Calculated properties

compound & space group & case & functional & remark & Franck–Condon relaxation energy in charge state +2 after a vertical transition from charge state +1 [eV] & HR factor, q = +2, starting at the q = +1 geometry \\
\hline
monoclinic hafnium oxide & P21/c & point defect N_O, O site with 3 Hf ligands, mean bond length 2.08 Å, net spin moment 1 μB when the charge is +2 and 0 μB when it is +1, metastable geometry at charge +2 & DFT (r2SCAN) & one charge is never the lowest (negative U); from an extrapolated curve; such values missed their lab check & 1.14 & 28 \\